First-principles data

Crystal, Symmetry, System, Functional, Remark, Defect formation enthalpy ΔH_f [eV]
NbTi2Hf2N5, "Cm, No. 8", "neutral titanium-site vacancy (site 2 of 2), supercell size: 30 atoms, reference: pure elements", PBEsol, -, 2.9
InAl3PAs3, "Pm, No. 6", "neutral indium-on-aluminum antisite (next to 4 As), supercell size: 32 atoms, reference: pure elements", SevenNet-0 (machine-learned potential), -, 0.7
BiSb3Te6, Cm, "neutral Sb vacancy (site 3 of 3), 30-atom cell, from the pure elements", PBE+D3(BJ), -, 1.0
GaCr2C MAX phase, -, "neutral gallium-site vacancy, supercell size: 32 atoms, reference: pure elements", PET-OMat-S (machine-learned potential), -, 2.0
AlBAs2, "R3m, No. 160", "neutral arsenic-on-aluminum antisite, supercell size: 28 atoms, reference: pure elements", PBE, doubtful: it includes the strain energy of another functional's geometry, 2.2
LiC, "Immm, No. 71", "neutral lithium-on-carbon antisite, 32-atom cell, C-rich growth conditions", r2SCAN, doubtful: it includes the strain energy of another functional's geometry, 4.3
AlBN2, "P3m1, No. 156", "neutral boron-on-aluminum antisite, supercell size: 36 atoms, reference: pure elements", LDA, doubtful: it includes the strain energy of another functional's geometry, 0.3
Al8RuTaTi2, "Amm2, No. 38", "neutral tantalum-on-titanium antisite (site 2 of 2), supercell size: 36 atoms, reference: pure elements", PBE, -, 0.6
Zr3GeO8, "I-42m, No. 121", "neutral zirconium-site vacancy (8-fold site), supercell size: 24 atoms, reference: pure elements", MACE-MPA-0+D3(BJ) (machine-learned potential), -, 16.2
Y2TaNbO8, C2, "neutral O vacancy (site 2 of 4), 24-atom cell, from the pure elements", LDA, doubtful: it includes the strain energy of another functional's geometry, 6.5
WMo3S8, Pmm2, "neutral S-on-Mo antisite (site 3 of 3), 24-atom cell, from the pure elements", PBE+D3(BJ), -, 5.9
AlInAs2, "Ima2, No. 46", "neutral aluminum-on-indium antisite (site 1 of 2), supercell size: 32 atoms, reference: pure elements", MACE-MPA-0 (machine-learned potential), -, -0.4
SnSi4Ge5, "Cm, No. 8", "neutral germanium-site vacancy (site 5 of 5), supercell size: 30 atoms, reference: pure elements", r2SCAN, doubtful: it includes the strain energy of another functional's geometry, 2.7
InAl3P2Sb2, "P1, No. 1", "neutral phosphorus-on-antimony antisite (next to 4 Al), supercell size: 32 atoms, reference: pure elements", PBEsol, doubtful: it includes the strain energy of another functional's geometry, -0.4
ZnSnO3, R32, "neutral Sn vacancy, 40-atom cell, from the pure elements", PBEsol, -, 9.8
Al6P5N, "P31m, No. 157", "neutral hydrogen at an interstitial site, supercell size: 36 atoms, reference: pure elements", PBE, -, 1.7
Cd3SSe2, "Cm, No. 8", "neutral cadmium-site vacancy (site 4 of 6), supercell size: 36 atoms, reference: pure elements", r2SCAN, -, 4.0
CsCl-type MgPd, Pm-3m, "neutral Mg-on-Pd antisite, 32-atom cell, Mg-rich", SCAN, doubtful: it includes the strain energy of another functional's geometry, -0.4
AlCdTi4C2, "P-6m2, No. 187", "neutral aluminum-site vacancy, supercell size: 32 atoms, reference: pure elements", PBE, -, 2.8
GaInCu2O4, "Pmma, No. 51", "neutral indium-site vacancy, supercell size: 32 atoms, reference: pure elements", LDA, doubtful: it includes the strain energy of another functional's geometry, 5.9
BiSI, "Pnma, No. 62", "neutral iodine-site vacancy, supercell size: 24 atoms, reference: pure elements", PBE, -, 1.8
Cu2InAlO4, R-3m, "neutral Li interstitial, 32-atom cell, from the pure elements", vdW-DF-cx, doubtful: it includes the strain energy of another functional's geometry, 0.1
hexagonal FeGe, -, "neutral germanium-site vacancy (site 2 of 2), 36-atom cell, Ge-rich growth conditions", SCAN, doubtful: it includes the strain energy of another functional's geometry, 1.9
TiHfO4, "Pmc21, No. 26", "neutral oxygen-site vacancy (next to 2 Ti), supercell size: 24 atoms, reference: pure elements", SCAN, doubtful: it includes the strain energy of another functional's geometry, 6.3